DFT results

| formula | symmetry | theory | net magnetic moment [μB per atom] |
|---|---|---|---|
| RhLaPH | I41md, tetragonal | r²SCAN | 0.0 |